Simulation summary

compound & symmetry & system & functional & remark & result & expt. \\
\hline
La4Hf3O12 & R-3 & - & GGA-PBEsol & - & formation energy -3.64 eV/atom & - \\
HfTi3O8 & Immm & - & HSE & - & calculated band gap 3.48 eV & - \\
Cd2SeS & F-43m & - & Stillinger-Weber (force field) & - & volume 26.2 Å³/atom & - \\
PtMnSTe & R3m & - & rev-vdW-DF2 & - & magnetic moment 0.79 μB/atom & - \\
GeSi2N4 & P21/m & +0.8% biaxial strain in the (001) plane & HSE06@PBE & - & calculated band gap 4.76 eV & - \\
Zr$_{3}$GeO$_{8}$ & Pmmm & - & rSCAN & doubtful: it includes the strain energy of another functional's geometry & formation energy -3.05 eV/atom & - \\
Sr$_{2}$SbNbO$_{6}$ & I4/m & - & AM05 & - & electron effective mass 0.47 m_e & - \\
ordered PbZr$_{0.5}$Ti$_{0.5}$O$_{3}$ & Amm2 & - & MACE-MPA-0 (machine-learned potential) & - & shear modulus (Hill average) 25.22 GPa; Young's modulus (Hill average) 67.00 GPa; Poisson's ratio (Hill average) 0.328; longitudinal speed of sound in a polycrystal 3.689 km/s; transverse speed of sound in a polycrystal 1.865 km/s; elastic Debye temperature 253.1 K & PbZr0.5Ti0.5O3 (alloy): shear modulus = 30 GPa (ceramic, sample possibly porous) \\
TaV$_{2}$MoSe$_{6}$ & R3 & ε$_{biax}$ = +0.75% in the (0001) plane & GGA-PBE & doubtful: the smearing may have much effect on the result & magnetic moment 0.28 μB/atom & - \\
LiBiPb2O6 & P4/mmm & on the lattice of LiBiHf2O6 & GGA-PBE & - & mean distance to the nearest neighbour 2.211 Å; mean distance from the Pb site to its 6 nearest neighbours 2.080 Å & - \\
Al4P2AsSb & Pmm2 & at 3 GPa & PET-OMat-S (machine-learned potential) & - & volume 22.7 Å³/atom & - \\
ordered In$_{1.5}$Ga$_{0.5}$O$_{3}$ & R3 & ε$_{biax}$ = -1.5% in the (0001) plane & HSE06@PBE & - & calculated smallest direct gap 3.127 eV & - \\
HfSnO4 & C2/m & on the lattice of HfTiO4 & r²SCAN & - & calculated band gap 4.01 eV & - \\
HfPtS$_{4}$ & P2/m & ε$_{biax}$ = -1.5% in the (100) plane & HSE06@PBE & - & calculated smallest direct gap 1.761 eV & - \\
ordered In$_{1.5}$Al$_{1.5}$N$_{2}$P & P3m1 & - & vdW-DF-cx & - & density of states within about 0.4 eV of the Fermi level 0.084 states/eV per atom & - \\
wurtzite beryllium telluride & - & +1.5% biaxial strain in (0001), no Poisson relaxation & GFN1-xTB (tight binding) & - & energy relative to the unstrained cell 6.613 meV/atom; mean in-plane stress, positive in tension 3.186 GPa & - \\